DFT results

| formula | theory | remark | adsorption energy referenced to the free atom, for the incorporated or reconstructed state [eV] |
|---|---|---|---|
| Ti/Cu(111) (single adatom, B step, triangular microfacet) | r²SCAN+rVV10 | this method missed its lab check on metal adatoms; one such structure, met by chance | -4.252 |
| a single Ru adatom at a close-packed step of Au(100) | r²SCAN+rVV10 | this method missed its lab check on metal adatoms; probably depends on the cell's size; one such structure, met by chance | -4.645 |